DFT results

r²SCAN+rVV10 run on Al6HfTcSi16O42(O2)3 (space group P1, No. 1) finished: crystallographic density Dx = 3.13 g cm⁻³, decomposition energy (negative if stable) = 113 meV per atom, E_coh = 6.35 eV/atom
r2SCAN run on TlBa6Lu2Ta3O18 (space group C2/m, No. 12) finished: E_f = -3.22 eV/atom
HSE06 run on BaBi2Te4 (space group Pnma) finished: theoretical energy band gap = 1.31 eV
r2SCAN run on Mg3Ti4N2 (space group P63/mmc, No. 194) finished: E_f = -0.91 eV/atom
r2SCAN run on CaAg2O4 (space group I41/a, No. 88) finished: crystallographic density Dx = 5.99 g cm⁻³, E_coh = 3.85 eV/atom
r²SCAN, averaged at 300 K, over all directions run on Ge11Si5O32 (space group P-4) finished: average effective mass of holes = 15.94 m_e
r²SCAN+rVV10 run on Cs18Br19 (space group P2/m, No. 10) finished: volume = 41.5 Å3/atom
r2SCAN run on ScNiB3 (space group P-6m2, No. 187), (0001) slab (remark: on the second side of (0001), with the saddle 0.30 eV below the gas) finished: energy barrier for dissociating gaseous H2O on the surface (r²SCAN) = 0.00 eV